Within DFT (r2SCAN), arsenic incorporated on the iron sublattice (next to 8 Fe) in Fe₁₁Si₅ in Pm3̄m, no. 221 (1 out of 22) is found to have a mean density of states in a window of roughly ±0.4 eV centred on EF of 0.524 states/eV per atom, a spin polarization near the Fermi level of 30.58 %, a total spin moment ms of the cell of 21.59 μB and a largest local magnetic moment (spin contribution) of 2.905 μB.
V-phase Sc₂AlSi₂ was studied in DFT (PBEsol), where its mean density of states in a window of roughly ±0.4 eV centred on EF equals 0.380 states/eV per atom.
Silicon incorporated on the aluminum sublattice in TiTa₂AlC₂ in P6₃/mmc, no. 194 (1 out of 8) was studied in hybrid DFT (HSE06), where its mean density of states in a window of roughly ±0.4 eV centred on EF equals 0.235 states/eV per atom.
Ba₅ZnCd₅ in Amm2, no. 38 was studied in DFT (PBEsol), where its mean density of states in a window of roughly ±0.4 eV centred on EF equals 0.875 states/eV per atom and its mixing enthalpy with respect to P6̄m2 Ba₅Zn₆ and P6̄m2 Ba₅Cd₆ equals 3.903 meV atom⁻¹.
Within hybrid DFT (HSE06), a neutral Ge vacancy in PdNi3GeSi3 in Pm (32-atom cell) is found to have a mean density of states in a window of roughly ±0.4 eV centred on EF of 0.215 states/eV per atom.
Within DFT (r2SCAN), VCoSi in P6₃mc, no. 186 is found to have a mean density of states in a window of roughly ±0.4 eV centred on EF of 0.473 states/eV per atom.
Within DFT (r2SCAN), a neutral selenium-on-sulfur antisite (site 2 of 2) in Hf₄S₂Se₅Te in P3m1, no. 156 (48 atoms/cell) is found to have a mean density of states in a window of roughly ±0.4 eV centred on EF of 0.135 states/eV per atom.
Within DFT (r2SCAN), a neutral hafnium vacancy (site 2 of 3) in YHf₅N₆ in C2/m, no. 12 (36 atoms/cell) is found to have a mean density of states in a window of roughly ±0.4 eV centred on EF of 0.220 states/eV per atom.
Within DFT (LDA), full-Heusler TiRu₂Si is found to have a mean density of states in a window of roughly ±0.4 eV centred on EF of 0.070 states/eV per atom.
A neutral copper-on-nickel antisite in HfNiCuIn in P3̄m1, no. 164 (32 atoms/cell) was studied in r²SCAN+rVV10, where its mean density of states in a window of roughly ±0.4 eV centred on EF equals 0.463 states/eV per atom.
A neutral Se vacancy in Y8PtSe3S4 in R-3m (32-atom cell) was studied in TASK, where its mean density of states in a window of roughly ±0.4 eV centred on EF equals 0.438 states/eV per atom.
AlTaSe₂S₂ in P1̄, no. 2 was studied in rev-vdW-DF2, where its mean density of states in a window of roughly ±0.4 eV centred on EF equals 0.201 states/eV per atom.
Within DFT (PBEsol), a neutral Fe vacancy in Fe4CoPd2Ni in P4/mmm (32-atom cell) is found to have a mean density of states in a window of roughly ±0.4 eV centred on EF of 0.972 states/eV per atom, a spin polarization near the Fermi level of -46.88 %, a total spin moment ms of the cell of 52.45 μB and a largest local magnetic moment (spin contribution) of 2.869 μB.
Within DFT (LDA), tin incorporated on the carbon sublattice (site 6 of 6) in GeSiC₃ in Cm, no. 8 (1 out of 18) is found to have a mean density of states in a window of roughly ±0.4 eV centred on EF of 0.114 states/eV per atom.
Within WC, a neutral silver vacancy in Au₃Ag in Cmmm, no. 65 (32 atoms/cell) is found to have a mean density of states in a window of roughly ±0.4 eV centred on EF of 0.274 states/eV per atom.
GdAgCu4 in F-43m was studied in hybrid DFT (HSE06), where its mean density of states in a window of roughly ±0.4 eV centred on EF equals 0.387 states/eV per atom, its spin polarization near the Fermi level equals -14.58 % and its largest local magnetic moment (spin contribution) equals 7.159 μB.